We ran r2SCAN on trigonal O1 Zr2 in #162 and found that its CIELAB lightness L* is 76, its CIELAB a* is -1, its colour coordinate b* is 2 and its CIELAB chroma C* is 2.
We ran r2SCAN+U+rVV10 on monoclinic Cl8 Fe2 V1 in #12 and found that its DOS effective mass md* of the conduction band is 11 m₀, its electron effective density of states (Nc) at room temperature is 9e+20 cm^-3, its gap to the next-higher conduction band in the same spin channel is 0.13 eV, its hole eff. mass is 6.8 m₀, its valence-band density-of-states effective mass is 6.7 m₀ and its Nv at room temperature is 4.4e+20 cm^-3.
We ran r2SCAN+U on Ra6PuO8 in Fm-3m and found that its electric field gradient Vzz at Ra is 36.8 ×10²¹ V/m² and its EFG asymmetry parameter η at the Ra site is 0.73.
When tetragonal Be₂Cm₂GeO₇ in #113 is calculated with r2SCAN, the M_tot is 0.00 μB per formula unit.
When orthorhombic Cu1 Sc1 Zn4 in #51 is calculated with r2SCAN, the interband imaginary permittivity ε″ at 0.5 eV is 72, the interband imaginary permittivity ε″ at 0.75 eV is 39, the interband imaginary permittivity ε″ at 1 eV is 27, the interband imaginary permittivity ε″ at 1.25 eV is 22, the interband imaginary permittivity ε″ at 1.5 eV is 27 and the interband imaginary permittivity ε″ at 2 eV is 22.
We ran HSE06 on tetragonal Cs2 F7 K1 Zn2 in #139 and found that its calculated direct band gap is 7.75 eV and its bandgap calculated with spin–orbit coupling (SOC) is 6.65 eV.
We ran r2SCAN on tetragonal Ir1 La2 Pt3 Sn4 in #115 and found that its mean Bader charge on lanthanum atoms is 1.65 e, its mean Bader charge on iridium atoms is -1.12 e, its mean Bader charge on platinum atoms is -1.39 e and its mean Bader charge on tin atoms is 0.50 e.
We ran r2SCAN on stillwellite-type PrSiBO₅ in #144 and found that its me* in the ab plane is 3.8 m₀ and its me* along c is 2.8 m₀.
We ran r2SCAN+rVV10 on orthorhombic F3 Ga1 H3 N1 in #39 and found that its Ga 4s PDOS per atom integrated over occupied states is 0.5, its centre of gravity of the occupied Ga 4s states with respect to the top of the valence band is -5.24 eV, its Ga 4p PDOS per atom integrated over occupied states is 0.6, its centre of gravity of the occupied Ga 4p states with respect to the top of the valence band is -3.07 eV, its N 2p PDOS per atom integrated over occupied states is 4.3 and its centre of gravity of the occupied N 2p states with respect to the top of the valence band is -3.46 eV.
We ran r2SCAN+rVV10 on monoclinic Pt1 Te2 V1 in #14 and found that its bandgap calculated with spin–orbit coupling (SOC) is 0.00 eV.
When tetragonal Au5 Ca2 Ge2 in #123 is calculated with r2SCAN, the Ca 3d contribution to N(EF) in states per eV per Ca atom is 0.23, the Au 5d contribution to N(EF) in states per eV per Au atom is 0.062, the Ge 4s contribution to N(EF) in states per eV per Ge atom is 0.047 and the Ge 4p contribution to N(EF) in states per eV per Ge atom is 0.26.
When orthorhombic Ga1 Y1 Zr2 in #63 is calculated with r2SCAN, the incompressibility is 74 GPa.